When the point defect N_i in ordered Hf0.5Zr0.5O2 [Pc, No. 7] (polar orthorhombic polymorph, Hf/Zr ordered in alternate (001) layers, net charge +1, local symmetry C1) is calculated with RPBE at r2SCAN's lattice, the shortest N–O bond length at the defect is 1.411 Å.

We ran r2SCAN meta-GGA on the N_O–Ba_Hf complex in monoclinic hafnium oxide [P2_1/c, No. 14] (charge state -1, 3-fold coordinated O site, C1 symmetry) and found that its N-O bond distance at the defect site is 1.504 Å and its total magnetic moment (spin contribution) is 0 μB.